First-principles data

Calculations on Mn on the Al sublattice at the Σ5 (310)[001] symmetric tilt GB of θ-phase CuAl$_{2}$ (substituting for Al 1.5 Å from the boundary plane, one solute atom per 0.91 nm²) with r2SCAN (remark: not checked against measurements) yield an E$_{seg}$ vs. substitutional solute in bulk CuAl$_{2}$ (E$_{seg}$ < 0: segregation favored) of -0.12 eV.